{"compound": "trigonal Mn2SrSb2", "space_group": "P-3m1", "method": "PBEsol", "remark": "not the ground state", "density of electronic states g(E) within roughly 0.2 eV on either side of the Fermi level [states/eV per atom]": 1.215, "near-EF spin polarization [%]": -51.60}
{"compound": "rhombohedral K5NCl2", "space_group": "R-3m", "method": "optB88-vdW", "density of electronic states g(E) within roughly 0.2 eV on either side of the Fermi level [states/eV per atom]": 0.468}
{"compound": "trigonal CdGeSeTe", "space_group": "P3m1", "method": "PBEsol+D3(BJ)", "density of electronic states g(E) within roughly 0.2 eV on either side of the Fermi level [states/eV per atom]": 0.339}
{"compound": "tetragonal Pd3Nb2Ta", "space_group": "P4/mmm", "method": "SG4", "density of electronic states g(E) within roughly 0.2 eV on either side of the Fermi level [states/eV per atom]": 0.807}